{"formula": "Cu4MgP2", "sg": "R-3m", "case": "[11-20] axis strained uniaxially by +2%", "xc": "r2SCAN", "density of states within about 0.2 eV of the Fermi energy [states/eV per atom]": 0.126, "E(ε) − E(0) [meV/atom]": 1.280, "uniaxial tensile stress (negative in compression) [GPa]": 1.822}
{"formula": "ZnSnPbSe3", "sg": "I4mm", "case": "under 4 GPa pressure", "xc": "PBEsol", "remark": "doubtful: the average over energy may be far from the value at the Fermi level itself, and can even change the other way", "density of states within about 0.2 eV of the Fermi energy [states/eV per atom]": 0.151}
{"formula": "InRh2Np2", "sg": "P4/mbm", "xc": "WC+SOC", "density of states within about 0.2 eV of the Fermi energy [states/eV per atom]": 2.291, "highest spin moment of any atom [μB]": 2.706}
{"formula": "Pd3ScZn2", "sg": "P4/mmm", "xc": "BEEF-vdW", "density of states within about 0.2 eV of the Fermi energy [states/eV per atom]": 0.329}
{"formula": "Co3MoSi2", "sg": "P4/mmm", "case": "cell parameters taken from MoRu3Si2", "xc": "r2SCAN", "density of states within about 0.2 eV of the Fermi energy [states/eV per atom]": 0.484, "spin polarization near E_F [%]": 13.97, "G_VRH [GPa]": 48.78, "VRH Young's modulus [GPa]": 126.8, "elastic constant C11 [GPa]": 178.1, "elastic constant C12 [GPa]": 59.26}
{"formula": "Zr3In2Ga", "sg": "P4/mmm", "xc": "GAM", "density of states within about 0.2 eV of the Fermi energy [states/eV per atom]": 0.792}
{"formula": "Mn4YBaP4", "sg": "P4/mmm", "case": "under 3 GPa pressure", "xc": "LDA", "density of states within about 0.2 eV of the Fermi energy [states/eV per atom]": 0.887, "spin polarization near E_F [%]": -13.92, "highest spin moment of any atom [μB]": 0.364}
{"formula": "Pt", "case": "[001] axis strained uniaxially by -3.6%", "xc": "r2SCAN", "density of states within about 0.2 eV of the Fermi energy [states/eV per atom]": 1.718, "average v_F [10⁵ m/s]": 4.324, "E(ε) − E(0) [meV/atom]": 5.789, "uniaxial tensile stress (negative in compression) [GPa]": -3.528}
{"formula": "Hf2MgN", "sg": "R-3m", "case": "initial symmetry C2/m", "xc": "r2SCAN", "density of states within about 0.2 eV of the Fermi energy [states/eV per atom]": 0.508, "average v_F [10⁵ m/s]": 3.913, "energy difference ΔE with respect to the R-3m phase [meV/atom]": 0.00}
{"formula": "ScRu2GeSi", "sg": "I4mm", "xc": "r2SCAN", "density of states within about 0.2 eV of the Fermi energy [states/eV per atom]": 0.511}
{"formula": "MnLuLi2Se4", "sg": "P2/m", "xc": "PBEsol", "density of states within about 0.2 eV of the Fermi energy [states/eV per atom]": 0.227, "spin polarization near E_F [%]": 99.70, "highest spin moment of any atom [μB]": 3.661}
{"formula": "In5AuLa", "sg": "P4/mmm", "xc": "BEEF-vdW", "density of states within about 0.2 eV of the Fermi energy [states/eV per atom]": 0.484}
{"formula": "MoCo3Si5", "sg": "P3m1", "case": "on the lattice of MoPt3Si5", "xc": "r2SCAN", "remark": "doubtful: a control may not isolate what it is meant to, or may not be quite as described", "density of states within about 0.2 eV of the Fermi energy [states/eV per atom]": 0.480, "elastic constant C11 [GPa]": 165.0, "elastic constant C12 [GPa]": 13.88, "elastic constant C13 [GPa]": -73.10, "elastic constant C33 [GPa]": -169.5, "elastic constant C44 [GPa]": 13.26}
{"formula": "YGdAs2", "sg": "R-3m", "xc": "PBEsol", "density of states within about 0.2 eV of the Fermi energy [states/eV per atom]": 0.118, "spin polarization near E_F [%]": 12.95, "highest spin moment of any atom [μB]": 6.790}
{"formula": "TiHfGe", "sg": "P4/nmm", "xc": "r2SCAN", "density of states within about 0.2 eV of the Fermi energy [states/eV per atom]": 0.757}
{"formula": "Pt3Nb2", "sg": "Immm", "xc": "r2SCAN", "density of states within about 0.2 eV of the Fermi energy [states/eV per atom]": 0.571}
{"formula": "Ca2Li5Al2", "sg": "P4/mmm", "xc": "HSE06", "remark": "doubtful", "density of states within about 0.2 eV of the Fermi energy [states/eV per atom]": 0.442}
{"formula": "SnCu3", "sg": "I4/mmm", "xc": "PBEsol+SOC", "density of states within about 0.2 eV of the Fermi energy [states/eV per atom]": 0.245, "average v_F [10⁵ m/s]": 9.514}
{"formula": "NbGe", "sg": "Immm", "case": "[100] axis strained uniaxially by +0.75%", "xc": "BEEF-vdW", "density of states within about 0.2 eV of the Fermi energy [states/eV per atom]": 0.299, "average v_F [10⁵ m/s]": 3.288}
{"formula": "Co4MnTi", "sg": "F-43m", "case": "under biaxial strain of +3% in the (001) plane", "xc": "LDA", "density of states within about 0.2 eV of the Fermi energy [states/eV per atom]": 1.270, "spin polarization near E_F [%]": -32.85, "highest spin moment of any atom [μB]": 3.079, "E_MCA (positive: easy axis, negative: easy plane) [meV/atom]": 0.014, "magnetocrystalline anisotropy constant K (K > 0 for an easy axis) [MJ/m³]": 0.193, "orbital magnetic moment μ_L of the most magnetic species [μB]": 0.036}
{"formula": "WFeNi6", "sg": "P4/mmm", "xc": "LDA", "density of states within about 0.2 eV of the Fermi energy [states/eV per atom]": 1.246, "spin polarization near E_F [%]": -43.21, "highest spin moment of any atom [μB]": 2.850}
{"formula": "CuTa", "sg": "Pm-3m", "xc": "r2SCAN", "density of states within about 0.2 eV of the Fermi energy [states/eV per atom]": 0.361, "average v_F [10⁵ m/s]": 3.594}
{"formula": "GaNiHf", "sg": "P-62m", "xc": "SCAN", "density of states within about 0.2 eV of the Fermi energy [states/eV per atom]": 0.274}
{"formula": "TaZr3C4", "sg": "Pm-3m", "xc": "PBEsol", "density of states within about 0.2 eV of the Fermi energy [states/eV per atom]": 0.205, "G_VRH [GPa]": 190.9, "VRH Young's modulus [GPa]": 461.1, "elastic constant C11 [GPa]": 554.8, "elastic constant C12 [GPa]": 116.6, "elastic constant C44 [GPa]": 174.2}
{"formula": "Pb2AgAu2Pd3", "sg": "Amm2", "xc": "MS-B86bl", "density of states within about 0.2 eV of the Fermi energy [states/eV per atom]": 0.501}
{"formula": "ReSnS2Se2", "sg": "P-3m1", "xc": "LDA (VWN)", "density of states within about 0.2 eV of the Fermi energy [states/eV per atom]": 0.623, "spin polarization near E_F [%]": 44.72, "highest spin moment of any atom [μB]": 0.638}
{"formula": "NbCs2Cl4I2", "sg": "I4/mmm", "xc": "LDA", "density of states within about 0.2 eV of the Fermi energy [states/eV per atom]": 0.994}
{"formula": "GaCoNb", "sg": "P-62m", "xc": "OFR2", "density of states within about 0.2 eV of the Fermi energy [states/eV per atom]": 0.569}
{"formula": "Ge4SiC3", "sg": "R3m", "xc": "LAK", "density of states within about 0.2 eV of the Fermi energy [states/eV per atom]": 0.238}
{"formula": "AlInScLi", "sg": "Pmmm", "xc": "SCAN+rVV10", "density of states within about 0.2 eV of the Fermi energy [states/eV per atom]": 0.364, "average v_F [10⁵ m/s]": 6.551}
{"formula": "CoTi", "sg": "Pm-3m", "case": "under biaxial strain of -1% in the (110) plane", "xc": "PBEsol+SOC", "density of states within about 0.2 eV of the Fermi energy [states/eV per atom]": 1.175, "highest spin moment of any atom [μB]": 0.672, "maximum absolute local orbital moment [μB]": 0.025}
{"formula": "Hf3GeO", "sg": "Cmcm", "case": "[100] axis strained uniaxially by +2.4%", "xc": "LDA (VWN)", "density of states within about 0.2 eV of the Fermi energy [states/eV per atom]": 0.359}